Computed values

According to GGA-PBE, HfCoIr2Si4 (Pm, no. 6) (remark: doubtful: it includes the strain energy of another functional's geometry) has an energy of formation of -0.53 eV/atom.
According to r²SCAN, TaTiRu2Co2 (Imm2, no. 44) (remark: doubtful: it includes the strain energy of another functional's geometry) has an energy of formation of -0.13 eV/atom.